Computed values

Hf3ZrNb2Al2 (space group Pm) by r2SCAN meta-GGA → lowest thermal expansion in any direction at 300 K by r2SCAN 2.5 10⁻⁶/K, highest thermal expansion in any direction at 300 K by r2SCAN 11.8 10⁻⁶/K
Ca3(BO3)2 (space group R-3c) by r2SCAN meta-GGA → lowest thermal expansion in any direction at 300 K by r2SCAN 6.6 10⁻⁶/K, highest thermal expansion in any direction at 300 K by r2SCAN 34.5 10⁻⁶/K